{"compound": "clean monoclinic HfO2(001) substrate after O3 adsorption", "system": "molecular adsorption, coverage 0.95 nm⁻²", "method": "r2SCAN+rVV10", "remark": "the surface is metastable, as it has a lower form; at best metastable, as a reacted form is lower in r2SCAN+rVV10; a bond of the surface opens", "shortest bond length between an O atom of the adsorbate and an Hf atom of the surface [angstrom]": 2.09, "shortest adsorbate O–surface O bond length [angstrom]": 1.47, "largest-magnitude change in O-O bond length on adsorption (signed) [angstrom]": 0.255}